{"formula": "Ga2PtRhTi2", "sg": "No. 187", "xc": "PBEsol", "V/N [Å³/atom]": 14.6}
{"formula": "PbFe2S4", "sg": "I4/m", "xc": "HSE06", "net spin moment [Bohr magnetons per atom]": 0.00}